SevenNet-0 (machine-learned potential) predicts that high quartz (silica) (ε_[1-100] = -2.4%, uniaxial) has a strain-induced change in total energy of 3.072 meV atom⁻¹ and a σ (uniaxial, tension positive) of -2.869 GPa.

GGA-PBE gives Cu$_5$Mg$_2$ (I4/mmm) (ε$_{biax}$ = -1.5% in the (001) plane) (remark: doubtful) a strain-induced change in total energy of 1.781 meV atom⁻¹.

GGA-PBE predicts that monoclinic aluminum niobate (C2/m) ((100) plane strained biaxially by +4.5%, remaining dimensions unchanged) has a strain-induced change in total energy of 53.32 meV atom⁻¹ and a mean in-plane stress (negative in compression) of 14.02 GPa.

GFN1-xTB (tight binding) gives MoWSSe$_3$ (P3m1) (ε$_{biax}$ = -2% in the (0001) plane) a strain-induced change in total energy of 8.847 meV atom⁻¹ and a mean in-plane stress (negative in compression) of -3.922 GPa.

Stillinger-Weber (force field) predicts that ZnCd$_2$SSe$_2$ (Cm) (ε$_{biax}$ = +1% in the (100) plane) has a strain-induced change in total energy of 1.770 meV atom⁻¹ and a mean in-plane stress (negative in compression) of 1.136 GPa.

rigid-ion Morse (force field) gives GeSi$_2$O$_6$ (C222) (ε_[010] = +2%, uniaxial) a strain-induced change in total energy of 1.984 meV atom⁻¹ and a σ (uniaxial, tension positive) of 2.171 GPa.

PET-MAD-S 1.6 (machine-learned potential) predicts that Al2SnWO8 (Cm) (+2.25% shear strain between [100] and [010]) has a strain-induced change in total energy of 1.091 meV atom⁻¹ and a shear stress of 1.318 GPa.

PET-OMat-S (machine-learned potential) predicts that MoVTaO$_8$ (Cm) ((100) plane strained biaxially by -4.5%, remaining dimensions unchanged) has a strain-induced change in total energy of 60.51 meV atom⁻¹ and a mean in-plane stress (negative in compression) of -18.00 GPa.

GFN1-xTB (tight binding) predicts that NbWS3Se (P3m1) (+1.2% biaxial strain in the (0001) plane) has a strain-induced change in total energy of 2.919 meV atom⁻¹ and a mean in-plane stress (negative in compression) of 2.093 GPa.

PET-MAD-S 1.6 (machine-learned potential) predicts that AuCuSn2 (P-3m1) (-1.5% uniaxial strain along [1-100]) has a strain-induced change in total energy of 0.885 meV atom⁻¹ and a σ (uniaxial, tension positive) of -0.887 GPa.

PET-OMAD-S (machine-learned potential) predicts that AlGaAs$_2$ (P-4m2) ((001) plane strained biaxially by -4.5%, remaining dimensions unchanged) has a strain-induced change in total energy of 47.31 meV atom⁻¹ and a mean in-plane stress (negative in compression) of -8.177 GPa.

PET-MAD-S 1.6 (machine-learned potential) gives VTaC2 (R-3m) (+1% biaxial strain in the (0001) plane, other dimensions held) a strain-induced change in total energy of 3.298 meV atom⁻¹ and a mean in-plane stress (negative in compression) of 5.176 GPa.

MACE-MPA-0 (machine-learned potential) gives Cu2O (Pn-3m) (-1% uniaxial strain along [110]) a strain-induced change in total energy of 0.095 meV atom⁻¹ and a σ (uniaxial, tension positive) of -0.225 GPa.

r²SCAN predicts that HfGeO4 (I41/a) (+6.75% shear strain between [100] and [001]) has a strain-induced change in total energy of 12.32 meV atom⁻¹ and a shear stress of 5.599 GPa.

PET-OMat-S (machine-learned potential) gives SiGe (Cm) (ε_[100] = -1.5%, uniaxial) a strain-induced change in total energy of 2.388 meV atom⁻¹ and a σ (uniaxial, tension positive) of -2.166 GPa.

r²SCAN gives HfTaC2 (Cm) (-3% biaxial strain in the (001) plane, other dimensions held) (remark: doubtful) a strain-induced change in total energy of 54.15 meV atom⁻¹.

LDA gives SnGe3Se4 (Pm) (-0.75% uniaxial strain along [010]) a strain-induced change in total energy of 0.283 meV atom⁻¹ and a σ (uniaxial, tension positive) of -0.500 GPa.

MACE-MPA-0 (machine-learned potential) gives Zn$_2$STe (R3m) (ε_[0001] = +2.25%, uniaxial) a strain-induced change in total energy of 3.402 meV atom⁻¹ and a σ (uniaxial, tension positive) of 1.956 GPa.

GGA-PBE predicts that In$_2$Ag (R3m) (ε_[11-20] = -0.75%, uniaxial) (remark: doubtful) has a strain-induced change in total energy of -0.021 meV atom⁻¹.

SevenNet-l3i5 (machine-learned potential) gives CrB-type calcium monosilicide (uniaxial [010] strain of -3%, laterally clamped) a strain-induced change in total energy of 6.795 meV atom⁻¹ and a σ (uniaxial, tension positive) of -3.183 GPa.

PET-OMat-S (machine-learned potential) gives VAlC$_2$ (P3m1) ((0001) plane strained biaxially by +2%, remaining dimensions unchanged) a strain-induced change in total energy of 13.67 meV atom⁻¹ and a mean in-plane stress (negative in compression) of 9.220 GPa.

GFN1-xTB (tight binding) gives NbRu3O8 (R-3) (-1.2% uniaxial strain along [1-100]) a strain-induced change in total energy of 0.294 meV atom⁻¹ and a σ (uniaxial, tension positive) of -1.245 GPa.

SevenNet-0 (machine-learned potential) gives tetragonal NdPd2Si2 (I4/mmm, #139) (+2.4% (001) biaxial strain, out-of-plane dimension fixed) a strain-induced change in total energy of 16.41 meV atom⁻¹ and a mean in-plane stress (negative in compression) of 5.767 GPa.

r²SCAN gives titanium orthosilicate (F-43m) (+3.6% [110]/[001] shear strain) (remark: doubtful: it includes the strain energy of another functional's geometry) a strain-induced change in total energy of 3.220 meV atom⁻¹.

CHGNet 0.3.0 (machine-learned potential) gives TiHfSr$_2$O$_6$ (P4/mmm) ((100) plane strained biaxially by -1.5%, remaining dimensions unchanged) a strain-induced change in total energy of 7.482 meV atom⁻¹ and a mean in-plane stress (negative in compression) of -6.119 GPa.

SevenNet-l3i5 (machine-learned potential) predicts that V$_2$MoNbO$_8$ (Pmmm) (ε$_{biax}$ = +1.6% in the (001) plane) has a strain-induced change in total energy of 2.617 meV atom⁻¹ and a mean in-plane stress (negative in compression) of 5.020 GPa.

MACE-MPA-0+D3(BJ) (machine-learned potential) gives Sn$_5$CdO$_6$ (Cm) (ε_[100] = +1.5%, uniaxial) a strain-induced change in total energy of 0.868 meV atom⁻¹ and a σ (uniaxial, tension positive) of 0.989 GPa.

SevenNet-l3i5 (machine-learned potential) gives a two-dimensional (2D) nanosheet of ZrHfSiGeTe$_8$ (uniaxial Δa/a$_0$ = +2%, with a the shortest lattice vector) a strain-induced change in total energy of 1.664 meV atom⁻¹ and a uniaxial stress as force per unit width (positive for tension) of 0.716 N/m.

GGA-PBEsol predicts that Co4GeSi3 (P21) (+2.25% shear strain between [100] and [010]) has a strain-induced change in total energy of 2.079 meV atom⁻¹ and a shear stress of 2.723 GPa.

SevenNet-0 (machine-learned potential) gives AlB$_3$N$_4$ (P-43m) (ε_[111] = +4.5%, uniaxial) a strain-induced change in total energy of 22.59 meV atom⁻¹ and a σ (uniaxial, tension positive) of 22.29 GPa.

GGA-PBEsol gives In$_3$GaN$_4$ (P3m1) (+3.6% [11-20]/[0001] shear strain) a strain-induced change in total energy of 2.993 meV atom⁻¹ and a shear stress of 1.848 GPa.

GGA-PBE gives Y$_2$OTe$_2$ (P-6m2) (uniaxial [0001] strain of +2%, laterally clamped) a strain-induced change in total energy of 5.429 meV atom⁻¹ and a σ (uniaxial, tension positive) of 2.998 GPa.